DFT results

With ωB97X-D3(BJ), we obtain for gaseous MoO2Cl(NEtMe)⁺ (doublet, cation of: chloro(ethylmethylamido)dioxomolybdenum) (remark: the ion is at best metastable) a charge on the Mo atom from Hirshfeld population analysis (HPA) of 0.98 e, a minimum Hirshfeld atomic charge q(O) of -0.25 e, a maximum Hirshfeld atomic charge q_max(O) of -0.24 e, a charge on the Cl atom from Hirshfeld population analysis (HPA) of -0.07 e, a Hirshfeld charge on the NEtMe ligand of 0.57 e and a Hirshfeld atomic spin population of molybdenum of -0.01.
Calculations on gaseous MoO2Cl(OH) (name: chloro(hydroxo)dioxomolybdenum) with ωB97X-D3(BJ) yield a charge on the Mo atom from Hirshfeld population analysis (HPA) of 0.96 e, a q_Hirshfeld of each terminal O on the central Mo of -0.33 e, a charge on the Cl atom from Hirshfeld population analysis (HPA) of -0.17 e and a Hirshfeld partial charge of the OH fragment of -0.13 e.